Computed values

Q: What does GGA-PBEsol give for NaSbTe₂(112̄0) in R3̄m (slab thickness = 6.5 Å)?
A: The average nearest-neighbor distance ⟨dNN⟩ is 3.041 Å, the film thickness t from the outermost nuclear positions is 4.563 Å and the min. internuclear distance is 2.930 Å.

Q: What does MACE-MPA-0 (machine-learned potential) give for the (001) surface of FeSi-type RuSi in P213 (7.0 Å film)?
A: The γ_surf is 2.06 J/m².

Task: estimate the GGA-PBE result for the Zr_La defect in La₂GaAlO₆ in I4/m (substitution level 1/8).
Answer: net spin magnetization integrated over the cell 0.926 Bohr magnetons and maximum local spin moment 0.793 Bohr magnetons

Q: What does rSCAN give for NbW3Se8 in Pmm2?
A: The density of states within about 0.4 eV of the Fermi energy is 0.238 states/eV per atom.

Task: estimate the EAM (force field) result for Mo2WAl in Imm2.
Answer: transverse wave speed cT in a polycrystalline solid 2.871 km/s and θD^el 377.9 K

Task: estimate the GGA-PBEsol result for NiFe(101̄0) in R3̄m (slab thickness = 4.3 Å).
Answer: γ_surf 2.64 J/m²

Task: estimate the GGA-PBEsol result for CrTiHfN₃(110) in I4mm (slab thickness = 6.5 Å).
Answer: density of states within about 0.2 eV of the Fermi energy 0.278 states/eV per atom, spin polarization near the Fermi level 5.18 % and maximum local spin moment 2.363 Bohr magnetons

Task: estimate the GGA-PBE result for the (110) surface of PtNiGeSi in P4mm (7.1 Å film).
Answer: γ_surf 0.72 J/m²

Task: estimate the PBE+D3(BJ) result for the neutral Va_Pt defect (site 2 of 3) in Pt₃SSe₅ in P3m1 (calculated in a cell of 36 atoms).
Answer: density of states within about 0.4 eV of the Fermi energy 0.333 states/eV per atom

Task: estimate the MS2 result for KLaZrTiO₆ in I4̄ (remark: doubtful).
Answer: directionally averaged hole effective mass (harmonic mean) 1.291 m_0

Q: What does r2SCAN meta-GGA give for ZnSnBi2 in R3m?
A: The density of states within about 0.2 eV of the Fermi energy is 0.125 states/eV per atom.

Task: estimate the GGA-PBEsol result for Ga₃Al₃N₄P₂ in Cm.
Answer: B0 138 GPa